{"formula": "one Nb adatom at the triangular-microfaceted B step of the Ru(0001) surface", "xc": "transition-state theory on PBEsol", "remark": "the same calculation in r2SCAN+rVV10 missed its lab check on barriers", "hopping rate per path for step descent at 25 °C [s⁻¹]": 1.8e-05, "hopping rate per path for step descent at 100 °C [s⁻¹]": 0.049, "hopping rate per path for step descent at 250 °C [s⁻¹]": 410, "hopping rate per path for step descent at 400 °C [s⁻¹]": 60000}
{"formula": "a single Mn adatom at a close-packed step of Ir(100)", "xc": "transition-state theory on r2SCAN+rVV10", "remark": "this method missed its lab check on barriers", "hopping rate per path for step descent at 25 °C [s⁻¹]": 7.2e-07, "hopping rate per path for step descent at 100 °C [s⁻¹]": 0.0042, "hopping rate per path for step descent at 250 °C [s⁻¹]": 84, "hopping rate per path for step descent at 400 °C [s⁻¹]": 20000}
{"formula": "a single Bi adatom at a close-packed step of Al(100)", "xc": "transition-state theory on RPBE with r2SCAN+rVV10's prefactor", "remark": "the same calculation in r2SCAN+rVV10 missed its lab check on barriers", "hopping rate per path for step descent at 25 °C [s⁻¹]": 0.46, "hopping rate per path for step descent at 100 °C [s⁻¹]": 150, "hopping rate per path for step descent at 250 °C [s⁻¹]": 100000, "hopping rate per path for step descent at 400 °C [s⁻¹]": 4e+06}